First-principles data

## IrRhAl2 (P4/mmm), 1 + 1 superlattice
DFT-PBEsol results
bulk resistivity at room temperature: 5.6 micro-ohm cm